SrLaAlVO6 (I-4m2) / r²SCAN+U / magnetic moment 0.00 μB per atom
(N2O)(SO2F2)3 (P1, No. 1) / r²SCAN+rVV10 / magnetic moment 0.00 μB per atom
La3BiO (Pm-3m) / r²SCAN+rVV10 / magnetic moment 0.00 μB per atom
dialuminum tritelluride (Al2Te3) (Cmc21, No. 36) / DFT-r2SCAN / magnetic moment 0.00 μB per atom
BaHf2SnSe2S4 (Pmn21, No. 31) / r²SCAN+rVV10 / magnetic moment 0.00 μB per atom
CoRh2Zn (P4/mmm, No. 123) / DFT-r2SCAN / magnetic moment 0.96 μB per atom
KCu7W8O32 (C2, No. 5) / r²SCAN+U (remark: the magnetic order is undecided) / magnetic moment 0.04 μB per atom
AgInV2O7 (C2, No. 5) / DFT-HSE06 / magnetic moment 0.00 μB per atom
aluminium tetraoxycarbide (Al4CO4) (Cc, No. 9) / DFT-r2SCAN / magnetic moment 0.00 μB per atom
Zr15WO9N16 (R3, No. 146) / DFT-r2SCAN / magnetic moment 0.00 μB per atom
AuSc17Ga6O36 (P1) / DFT-HSE06 / magnetic moment 0.00 μB per atom
CsSnTe2 (C2/m) / r²SCAN+rVV10 / magnetic moment 0.00 μB per atom
Ce2Ni4Al3 (Cmce, No. 64) / DFT-r2SCAN / magnetic moment 0.00 μB per atom
CaMgHf2O6 (P42/nmc) / DFT-r2SCAN / magnetic moment 0.00 μB per atom
Pt7Sn3 (C2/m, No. 12) / DFT-r2SCAN / magnetic moment 0.00 μB per atom
La2YThN4 (R-3m) / DFT-PBEsol / magnetic moment 0.00 μB per atom